DFT results

Compound  System  Method  Remark  EB(Ir 4f7/2) (EF = 0, calibrated to one experimental line) [eV]  ΔBE(Ir 4f7/2) vs. the substrate peak [eV]  ΔBE_initial(Ir 4f7/2) vs. substrate peak [eV]  Final-state (screening) contribution to the Ir 4f7/2 binding energy shift from the substrate line [eV]
pristine Ir(111)  surface Ir atom (bonded to 9 Ir, and to 2 C of the adsorbate; 0.2 Å above the adsorbate-free surface's top heavy atom; one of 2 alike) beside reacted MgCp2 (split into C5H5Mg (on Ir) and C5H5 (on Ir)), coverage 0.98 per nm²  r²SCAN ΔSCF on r²SCAN+rVV10 geometries  its lab check passed, but had no case like this; other products may be lower  60.62  -0.19  -0.37  0.18